Simulation summary

Task: estimate the transition-state theory on optB88-vdW//r2SCAN+rVV10 result for B2H6 adsorbed on dehydrated a-SiO2 (1.4 free OH nm⁻², strained and exposed Si) (1.45 nm² cell) (remark: not checked against measurements; one patch of a glass that a learned potential made; the slab has a lower form).
Answer: E_a(molecular desorption, 250 °C) in the Arrhenius rate law 0.41 eV, log10 of the first-order rate constant for molecular desorption in s⁻¹ at 150 °C 9.4, log10 of the first-order rate constant for molecular desorption in s⁻¹ at 250 °C 10.4, log10 of the first-order rate constant for molecular desorption in s⁻¹ at 350 °C 11.0 and log10 of the first-order rate constant for molecular desorption in s⁻¹ at 450 °C 11.4